First-principles data

MACE-MPA-0 (machine-learned potential) run on Hf2Pd2Te7Cl (#12), close dopant pair (remark: doubtful: it includes the strain energy of another functional's geometry) finished: pair interaction energy (negative = attractive) = -0.124 eV
r²SCAN run on Ga3Al19In2Sb24 (#157), close dopant pair finished: pair interaction energy (negative = attractive) = 0.074 eV